HISS+SOC predicts that chlorine on the sulfur site (Cl_S) (next to 1 Nb and 2 Ta) in Nb2S8TaW in Pmm2 (site fraction 1/16) has a density of states within about 0.4 eV of the Fermi energy of 0.287 states/eV per atom.

DFT-LDA gives a neutral magnesium monovacancy (V_Mg) (site 1 of 4) in CuMg7O8 in P4/mmm (32-atom host supercell) (remark: doubtful: a missing or small moment may come from starting with too little spin, or none) a density of states within about 0.4 eV of the Fermi energy of 0.067 states/eV per atom.

SCAN gives sulfur on the phosphorus site (S_P) (next to 6 Hf and 3 Os) in HfOsP in P31m (site fraction 1/9) a density of states within about 0.4 eV of the Fermi energy of 0.402 states/eV per atom.

DFT (PBEsol) gives a neutral Cu vacancy (site 2 of 3) in Pt2NiCu5 in Pbam (32-atom cell) a density of states within about 0.4 eV of the Fermi energy of 0.863 states/eV per atom.

WC predicts that Ag2CaPd2Sr in Imm2 has a density of states within about 0.4 eV of the Fermi energy of 0.330 states/eV per atom and an energy of mixing ΔE_mix (reference states: CaPdAg and SrPdAg, both in space group Imma) of 3.611 meV atom⁻¹.

OFR2 gives Hf3N8Ti2Zr3 in Cm a density of states within about 0.4 eV of the Fermi energy of 0.370 states/eV per atom.

r2SCAN meta-GGA gives a neutral rhodium monovacancy (V_Rh) in Ge2Ni2PdRh in P4mm (24-atom host supercell) a density of states within about 0.4 eV of the Fermi energy of 0.349 states/eV per atom.

r2SCAN meta-GGA predicts that neutral tungsten on the aluminum site (W_Al) (site 2 of 4) in Al9MoPtW in P312 (36-atom host supercell) has a density of states within about 0.4 eV of the Fermi energy of 0.464 states/eV per atom.

rVV10 predicts that a neutral tantalum monovacancy (V_Ta) in Hf2S2Se4Ta in P3m1 (36-atom host supercell) has a density of states within about 0.4 eV of the Fermi energy of 0.227 states/eV per atom.

r2SCAN+SOC gives In substituting for Al in ZrNb2Al in P4/mmm (1 in 8) a density of states within about 0.4 eV of the Fermi energy of 0.892 states/eV per atom.

DFT (PBEsol) gives a neutral Ru vacancy in La2RuPd in Fm-3m (32-atom cell) a density of states within about 0.4 eV of the Fermi energy of 0.597 states/eV per atom.

DFT (PBEsol) gives a neutral hydrogen interstitial (H_i) in Co13V3 in Amm2 (32-atom host supercell) (remark: doubtful) a density of states within about 0.4 eV of the Fermi energy of 1.234 states/eV per atom, a cell spin magnetic moment of 20.07 μB and a maximum local spin moment of 1.393 μB.

HSE06 hybrid DFT predicts that GeNiZr in P4/nmm has a density of states within about 0.4 eV of the Fermi energy of 0.351 states/eV per atom.

DFT (PBEsol) gives tantalum on the arsenic site (Ta_As) in Ag3AsO4 in P-43n (site fraction 1/4) a density of states within about 0.4 eV of the Fermi energy of 0.308 states/eV per atom.

HSE06 hybrid DFT predicts that zinc on the indium site (Zn_In) (site 1 of 2) in In3SnTi12 in Pmmm (site fraction 1/6) has a density of states within about 0.4 eV of the Fermi energy of 0.969 states/eV per atom.

HSE12s gives gold on the titanium site (Au_Ti) in Pt8Ti in I4/mmm (20% Au doping) a density of states within about 0.4 eV of the Fermi energy of 0.733 states/eV per atom.